DFT results

Task: estimate the r2SCAN+rVV10 result for one CO2 molecule in a-SiCN:H (39 at.% H, Si36N22C28H54) (most stable location in one simulation box, center-to-nearest-atom distance in undisturbed glass: 2.77 Å, shortest contact: O···H 2.52 Å) (remark: not checked against measurements; the glass is a bond-switching model; for the intact gas, which may also react with the glass).
Answer: insertion energy (from the gas phase, negative when bound) -0.47 eV and zero-point energy correction to the solution energy 0.02 eV

Q: What does r2SCAN+rVV10//rev-vdW-DF2 give for Mo(CO)3(ads) → Mo(CO)2(ads) + CO(ads) on hexagonal MoSi2(10-11) (Si termination) (remark: this method puts whole depositions too far uphill; the surface itself rearranges)?
A: The ΔrE for separately adsorbed species is 0.45 eV.